Within r²SCAN, the 193Ir Mössbauer spectrum of Sr3Ir2O7 in P2/c is found to have a quadrupole splitting ΔEQ of Ir of 3.47 mm/s, an Ir-site Vzz of 22.2 ×10²¹ V/m² and a ηQ(Ir) of 0.27.